compound, symmetry, functional, effective density of valence states at 300 K [per cm³], distance to the next valence band of its spin [eV], distance to the valence top of the other spin [eV]
CuAm2(SO4)2(TeO3)2, P-1, r2SCAN, 8.2e+20, 0.05, 0.86
Sr5Cr3O12F, P63, r²SCAN+U, 8.9e+20, 0.00, 2.38